First-principles data

Within HSE06 hybrid DFT, the Zn–Zn complex (ZnAl–ZnAl) in wurtzite aluminium nitride in P63mc (charge +1, spin 3/2, about Cs symmetry, nucleus: Al with 4 N at 1.87 to 1.91 Å, 1.91 Å from the atom with the most spin, mean of 2 alike, the higher in isotropic coupling's size of 2 such) (remark: the isotropic part lacks core polarization) is found to have an isotropic ²⁷Al hyperfine coupling a of -8.21 MHz and an axial ²⁷Al hyperfine coupling b (A∥ = a + 2b) of 0.42 MHz.

The Si–Si complex (SiAl–SiAl) in sapphire (aluminium oxide) (charge -1, spin 1/2, about C3 symmetry, nucleus: Al with 6 O at 1.89 to 1.97 Å, 2.85 Å from the atom with the most spin) was studied in DD-PBE0 on HSE06 geometries (remark: this charge is never the stable one; the isotropic part lacks core polarization), where its isotropic ²⁷Al hyperfine coupling a equals -4.54 MHz and its axial ²⁷Al hyperfine coupling b (A∥ = a + 2b) equals 3.97 MHz.